Relaxed structures from a DFT study of an O vacancy near the interface of Al2O3 on In0.5Ga0.5As(110)

They can include metastable forms and reference structures, such as a clean host or a free molecule. Learned potentials proposed many of the starting structures, and made any amorphous part.

A periodic cell (Al60As54Ga30H4In24O89), relaxed in r2SCAN:
261
Lattice="11.849 0 0 0 12.4576 0 0.4713 -0.3127 30.4117" pbc="T T T"
As 1.687 4.153 0.023
As 1.655 8.237 0.13
As 7.329 8.269 0.16
As 1.659 12.439 0.272
Ga 3.131 6.218 0.417
As 7.836 4.117 0.452
Ga 8.876 6.451 0.569
Ga 9.073 1.857 0.658
Ga 8.943 10.009 0.696
Ga 2.782 10.297 0.744
Ga 2.804 2.111 0.752
As 7.715 12.259 0.797
H 8.514 12.256 2.084
In 0.224 4.142 2.25
In 0.284 8.221 2.38
In 6.121 4.164 2.494
As 4.443 6.168 2.533
As 10.435 6.207 2.475
In 6.072 8.217 2.451
In 0.192 12.348 2.459
As 10.515 2.027 2.609
As 4.446 2.131 2.574
As 10.454 10.24 2.612
As 4.413 10.26 2.578
In 5.836 12.41 2.681
As 1.685 4.122 4.5
As 7.613 -0.049 4.646
Ga 9.022 2.022 4.628
Ga 3.06 2.06 4.648
As 7.682 4.109 4.602
Ga 3.123 6.153 4.609
Ga 9.057 6.189 4.582
As 1.742 8.219 4.576
As 7.649 8.241 4.565
Ga 9.008 10.316 4.632
As 1.738 12.397 4.597
Ga 3.075 10.306 4.658
In 0.124 4.101 6.619
In 0.122 8.248 6.64
In 0.133 -0.049 6.67
As 4.446 2.037 6.714
As 10.377 2.02 6.703
In 6.075 4.099 6.692
As 4.46 6.16 6.689
As 10.376 6.174 6.682
In 6.067 8.232 6.665
As 4.474 10.319 6.691
As 10.376 10.334 6.688
In 6.051 -0.04 6.752
As 1.698 4.104 8.737
Ga 3.075 6.175 8.741
As 1.71 8.255 8.733
Ga 3.087 10.326 8.738
As 1.722 -0.051 8.758
As 7.653 -0.044 8.82
Ga 3.073 2.039 8.789
Ga 9.024 2.027 8.793
As 7.655 4.096 8.791
Ga 9.023 6.174 8.776
As 7.661 8.248 8.755
Ga 9.016 10.335 8.757
In 11.979 -0.046 10.846
As 4.453 6.167 10.797
In 6.055 8.234 10.832
In 11.979 8.261 10.834
As 4.48 10.325 10.774
As 10.363 10.335 10.824
In 6.038 -0.029 10.895
As 4.433 2.032 10.879
As 10.37 2.03 10.882
In 6.053 4.095 10.877
In 11.985 4.093 10.857
As 10.383 6.172 10.865
Ga 3.16 10.326 12.844
Ga 8.918 10.356 12.837
As 1.756 -0.083 12.914
As 1.759 4.097 12.934
Ga 3.109 6.178 12.861
Ga 9.002 6.177 12.941
As 7.616 8.232 12.94
As 1.755 8.263 12.893
As 7.592 -0.007 13.001
Ga 3.111 2.011 12.992
Ga 8.985 2.037 12.961
As 7.61 4.117 13
In 11.847 -0.108 14.856
In 11.952 8.336 14.939
As 10.257 10.293 14.857
As 4.582 10.398 14.858
As 10.447 2.054 14.982
In 12.036 4.109 15.026
As 4.375 6.173 14.981
As 10.428 6.184 14.993
In 6.006 8.22 15.031
As 4.456 2.008 15.132
In 6.005 4.098 15.115
In 6.236 0.004 15.296
Ga 2.622 6.479 16.704
Ga 3.042 10.336 16.732
As 1.614 -0.078 16.904
Ga 8.904 10.27 16.922
Ga 2.807 2.036 16.995
As 7.908 3.843 16.989
Ga 8.997 6.035 16.997
As 1.395 8.516 17.146
As 7.549 8.071 17.187
Ga 9.591 1.77 17.315
As 1.502 4.273 17.308
As 7.801 -0.012 17.443
H 4.007 10.477 17.984
H 7.145 4.016 18.291
O 10.295 9.974 18.296
O 3.563 6.652 18.372
O 10.791 2.818 18.477
O 3.411 1.436 18.873
O 9.956 5.519 18.878
O 10.499 0.473 19.024
O 4.934 4.094 19.141
Al 11.356 4.441 19.071
Al 10.966 11.32 19.213
Al 2.11 0.123 19.266
Al 3.726 5.286 19.439
Al 3.827 7.844 19.635
Al 7.003 8.426 19.65
O 5.13 9.023 19.629
Al 9.702 9.086 19.731
O 8.009 9.856 19.71
O 0.783 11.167 19.705
O 8.72 7.644 19.916
Al 11.22 1.797 19.95
Al 4.015 2.672 19.965
O 6.249 11.578 20.085
O 2.729 4.046 20.236
O 1.146 1.338 20.273
O 5.958 2.306 20.323
Al 8.978 6.006 20.264
Al 4.837 10.628 20.346
O 3.18 11.284 20.268
Al 6.211 4.024 20.371
O 0.699 5.72 20.385
O 2.26 8.365 20.384
Al 1.855 10.109 20.55
O 7.308 5.392 20.574
O 4.468 6.486 20.595
Al 6.356 0.704 20.729
O 11.108 3.59 20.747
O 11.247 8.545 20.661
O 10.039 10.731 20.776
Al 8.086 11.187 20.78
Al 0.731 7.393 20.919
O 8.086 0.524 21.078
O 6.639 7.941 21.441
Al 1.578 4.571 21.469
O 10.719 1.16 21.686
O 3.59 2.128 21.664
Al 5.91 6.3 21.651
Al 1.903 1.744 21.806
O 5.405 4.448 21.931
O 9.838 5.865 21.853
Al 11.128 9.903 21.999
O 5.389 0.508 22.136
O 4.964 10.257 22.137
Al 9.063 1.366 22.221
Al 10.306 4.168 22.217
O 1.14 9.968 22.158
O 7.721 10.49 22.416
O 1.184 3.146 22.562
O 8.842 3.119 22.582
Al 6.41 9.273 22.577
O 2.546 5.458 22.661
O 0.493 7.072 22.722
O 1.453 0.452 22.958
Al 4.862 2.06 23.001
Al 11.513 0.36 23.053
Al 10.529 7.071 23.122
O 10.39 8.825 23.227
Al 4.193 5.024 23.307
O 5.232 6.494 23.279
O 10.991 11.206 23.304
Al 4.801 11.69 23.265
O 8.922 0.432 23.714
O 11.184 4.349 23.729
Al 1.932 9.695 23.716
O 2.885 8.216 23.788
Al 1.905 6.663 23.874
O 6.504 2.172 23.953
Al 7.949 11.379 23.969
O 4.144 0.777 24.142
Al 7.814 3.366 24.1
O 4.26 3.458 24.09
O 3.144 10.975 24.14
O 6.057 8.748 24.204
Al 0.547 2.877 24.331
O 6.273 11.762 24.255
O 11.215 1.483 24.379
Al 4.494 7.632 24.432
Al 2.411 0.47 24.49
Al 10.669 10.012 24.632
O 7.718 5.005 24.731
O 3.442 6.049 24.864
O 0.669 9.662 24.917
O 2.117 2.151 24.962
O 8.824 10.264 24.968
Al 6.109 0.814 25.244
Al 8.946 6.418 25.23
Al 9.554 1.189 25.258
Al 11.394 5.188 25.283
O 8.895 2.833 25.369
O 0.831 6.443 25.356
Al 3.688 2.784 25.626
O 12.184 3.737 25.879
Al 6.531 8.516 25.931
O 7.748 0.496 25.988
Al 3.252 10.967 26.006
O 2.019 -0.232 26.07
O 7.465 7.017 26.067
O 4.8 8.082 26.177
O 5.046 1.803 26.349
O 4.843 11.345 26.346
Al 6.916 5.317 26.352
O 10.068 5.573 26.418
O 10.747 10.383 26.371
Al 3.695 5.582 26.568
O 5.3 5.15 26.659
O 2.935 3.967 26.775
O 2.467 9.636 26.836
Al 0.597 9.943 26.788
Al 8.94 10.04 26.811
O 10.103 1.341 26.911
O 7.062 9.849 26.926
Al 1.119 6.864 27.133
Al 8.955 2.96 27.158
O 9.319 8.426 27.322
Al 1.302 3.667 27.402
O 2.853 6.907 27.43
O 7.701 4.245 27.52
O 12.082 8.292 27.585
Al 3.695 8.524 27.556
Al 5.69 10.695 27.723
Al 1.73 0.304 27.847
Al 7.887 0.278 27.753
O 0.575 5.317 27.841
O 0.913 1.954 27.877
O 0.481 11.439 27.994
O 9.039 11.433 28.009
Al 4.956 1.193 28.087
Al 10.655 5.252 28.12
O 3.367 0.607 28.232
O 10.361 3.511 28.232
O 6.236 -0.15 28.3
Al 11.059 1.841 28.271
O 8.032 1.928 28.305
Al 10.51 8.254 28.531
O 4.688 9.531 28.546
Al 10.692 11.451 28.789
Al 6.963 3.245 28.925
O 5.418 2.536 29.066
O 10.37 6.564 29.224
O 10.675 0.692 29.531
O 10.583 9.791 29.515
H 4.677 5.906 29.668

A periodic cell (Al60As54Ga30H4In24O89), relaxed in HSE06:
261
Lattice="11.849 0 0 0 12.4576 0 0.4713 -0.3127 30.4117" pbc="T T T"
As 1.681 4.143 0.104
As 1.647 8.236 0.176
As 7.355 8.26 0.169
As 1.65 12.45 0.301
As 7.821 4.132 0.414
Ga 3.125 6.208 0.471
Ga 9.079 1.895 0.633
Ga 8.893 6.447 0.629
Ga 8.951 10.014 0.703
Ga 2.788 2.109 0.841
Ga 2.753 10.306 0.806
As 7.756 12.272 0.82
H 8.58 12.281 2.095
In 0.239 4.14 2.315
In 0.292 8.224 2.424
In 6.135 4.17 2.49
As 10.454 6.206 2.521
In 6.076 8.219 2.463
In 0.185 12.367 2.482
As 10.508 2.04 2.606
As 4.477 2.126 2.611
As 4.459 6.17 2.569
As 10.47 10.246 2.616
As 4.427 10.266 2.598
In 5.86 12.407 2.689
As 1.701 4.125 4.547
Ga 9.025 2.027 4.633
As 7.681 4.114 4.606
Ga 3.14 6.159 4.646
Ga 9.059 6.193 4.613
As 1.752 8.224 4.607
As 7.651 8.248 4.574
Ga 9.016 10.321 4.64
As 1.741 12.404 4.61
As 7.621 -0.048 4.655
Ga 3.078 2.062 4.681
Ga 3.086 10.313 4.681
In 0.143 -0.042 6.687
As 4.464 2.04 6.741
As 10.389 2.025 6.705
In 0.133 4.105 6.653
In 6.083 4.103 6.701
As 4.48 6.168 6.717
As 10.39 6.179 6.704
In 6.077 8.242 6.68
In 0.131 8.254 6.665
As 4.488 10.328 6.71
As 10.391 10.34 6.695
In 6.064 -0.036 6.765
As 1.726 -0.044 8.774
As 7.66 -0.037 8.83
Ga 3.083 2.044 8.815
Ga 9.034 2.033 8.797
As 1.706 4.11 8.763
As 7.662 4.101 8.795
Ga 3.083 6.183 8.763
Ga 9.032 6.18 8.796
As 1.715 8.262 8.752
As 7.668 8.256 8.766
Ga 3.095 10.333 8.756
Ga 9.027 10.342 8.768
As 4.47 6.176 10.809
In 6.066 8.244 10.844
As 4.494 10.334 10.786
As 10.377 10.342 10.835
In 6.048 -0.022 10.906
In 11.989 -0.04 10.865
As 4.447 2.038 10.9
As 10.387 2.036 10.881
In 6.062 4.101 10.879
In 11.994 4.1 10.879
As 10.397 6.179 10.882
In 11.986 8.268 10.851
Ga 8.927 10.365 12.849
As 1.757 -0.075 12.933
Ga 3.118 6.186 12.869
As 7.622 8.24 12.949
As 1.761 8.271 12.903
Ga 3.167 10.336 12.855
As 7.598 0.001 13.008
Ga 3.118 2.015 13.017
Ga 8.994 2.044 12.954
As 1.766 4.105 12.95
As 7.617 4.123 12.994
Ga 9.013 6.186 12.959
In 11.856 -0.1 14.882
In 11.964 8.347 14.949
As 10.274 10.303 14.867
As 4.604 10.408 14.858
As 10.464 2.067 14.963
In 12.045 4.122 15.039
As 4.386 6.174 14.983
As 10.443 6.196 15.013
In 6.012 8.223 15.037
In 6.005 4.097 15.095
As 4.458 2.012 15.158
In 6.246 0.015 15.303
Ga 2.616 6.465 16.703
Ga 3.067 10.344 16.734
As 1.628 -0.08 16.92
Ga 8.924 10.285 16.938
Ga 2.8 2.045 17.033
As 7.9 3.877 16.969
Ga 9.013 6.057 17.03
As 1.419 8.525 17.145
As 7.567 8.091 17.176
Ga 9.549 1.833 17.266
As 1.478 4.269 17.334
As 7.815 0.011 17.441
H 4.042 10.498 17.981
H 7.115 3.998 18.258
O 10.312 9.976 18.307
O 3.568 6.624 18.353
O 10.769 2.805 18.467
O 3.385 1.442 18.914
O 9.944 5.535 18.904
O 10.46 0.458 19.065
Al 11.299 4.415 19.108
O 4.96 4.053 19.157
Al 10.96 11.322 19.238
Al 2.083 0.122 19.295
Al 3.769 5.269 19.424
Al 3.826 7.828 19.607
Al 7.015 8.429 19.624
O 5.128 9.006 19.587
Al 9.715 9.088 19.739
O 8.022 9.859 19.686
O 0.773 11.167 19.737
O 8.736 7.649 19.9
Al 11.153 1.796 19.964
Al 4.003 2.67 20.008
O 6.242 11.55 20.072
O 2.753 4.068 20.248
O 1.094 1.348 20.282
Al 8.986 6.026 20.314
Al 4.827 10.599 20.323
O 3.168 11.25 20.252
O 5.924 2.288 20.423
Al 6.22 4.006 20.413
O 2.261 8.336 20.38
O 0.686 5.695 20.459
O 4.495 6.482 20.546
Al 1.849 10.079 20.54
O 7.326 5.374 20.567
O 11.269 8.541 20.672
Al 6.299 0.661 20.758
O 10.936 3.587 20.755
O 10.039 10.711 20.788
Al 8.074 11.177 20.771
Al 0.735 7.377 20.965
O 8.027 0.502 21.113
O 6.662 7.935 21.395
Al 1.638 4.6 21.511
Al 5.917 6.305 21.619
O 10.663 1.171 21.697
O 3.531 2.135 21.692
Al 1.842 1.769 21.808
O 5.417 4.482 21.93
O 9.797 5.912 21.95
Al 11.147 9.897 21.995
O 5.226 0.406 22.078
O 4.95 10.181 22.104
Al 9.005 1.381 22.227
O 1.16 9.939 22.165
Al 10.207 4.181 22.261
O 7.733 10.462 22.399
O 1.125 3.182 22.546
Al 6.423 9.245 22.545
O 8.745 3.112 22.607
O 2.602 5.427 22.731
O 0.53 7.063 22.774
O 1.406 0.48 22.971
Al 4.811 1.965 23.001
Al 11.459 0.389 23.06
O 5.183 6.571 23.192
Al 10.578 7.081 23.233
O 10.414 8.835 23.238
Al 4.749 11.599 23.235
Al 4.298 5.014 23.343
O 11.018 11.211 23.3
O 8.928 0.412 23.706
Al 1.943 9.66 23.724
O 11.122 4.367 23.755
O 2.882 8.184 23.838
O 6.439 1.955 23.887
Al 1.958 6.621 23.918
Al 7.94 11.368 23.946
Al 7.596 3.276 24.099
O 4.266 3.407 24.062
O 3.171 10.912 24.14
O 4.099 0.718 24.168
O 6.102 8.732 24.177
O 6.243 11.671 24.188
Al 0.49 2.931 24.318
O 11.176 1.525 24.374
Al 4.514 7.64 24.411
Al 2.356 0.511 24.49
O 6.972 4.746 24.632
Al 10.71 10.033 24.619
O 3.571 6.023 24.915
O 0.688 9.686 24.93
O 2.075 2.188 24.962
O 8.857 10.274 24.957
Al 9.492 1.245 25.219
Al 5.988 0.655 25.262
O 8.813 2.881 25.334
Al 11.335 5.264 25.28
O 0.907 6.401 25.399
Al 3.686 2.767 25.588
O 7.704 0.451 25.95
O 12.152 3.795 25.873
Al 9.326 7.085 25.927
Al 6.553 8.494 25.886
O 7.553 7.015 25.997
Al 3.314 11.01 25.988
O 2.048 -0.219 26.063
O 4.821 8.158 26.131
O 5.015 1.789 26.338
Al 6.887 5.32 26.255
O 4.92 11.447 26.307
O 10.767 10.349 26.387
Al 3.791 5.601 26.638
O 10.192 5.674 26.605
O 3.002 3.975 26.755
O 2.518 9.689 26.831
Al 0.65 9.955 26.779
Al 8.967 10.091 26.772
O 10.07 1.382 26.868
O 7.125 9.804 26.915
O 5.395 5.444 27.025
Al 8.955 3.017 27.125
Al 1.186 6.83 27.154
O 9.45 8.354 27.185
Al 1.344 3.662 27.319
O 2.904 6.946 27.443
O 7.735 4.298 27.463
Al 3.742 8.552 27.523
O 12.141 8.28 27.573
Al 7.904 0.327 27.712
Al 5.751 10.719 27.685
Al 1.758 0.31 27.845
O 0.934 1.963 27.837
O 0.697 5.282 27.919
O 0.5 11.449 27.975
O 9.048 11.454 27.971
Al 4.964 1.204 28.081
O 3.394 0.562 28.249
Al 11.068 1.849 28.216
O 10.384 3.511 28.236
Al 10.793 5.222 28.245
O 6.273 -0.136 28.293
O 8.025 1.976 28.257
Al 10.618 8.244 28.55
O 4.737 9.572 28.485
Al 6.95 3.318 28.838
Al 10.703 11.47 28.752
O 5.432 2.568 29.018
O 10.45 6.594 29.262
O 10.55 9.792 29.441
O 10.68 0.703 29.476
H 4.676 5.906 29.735
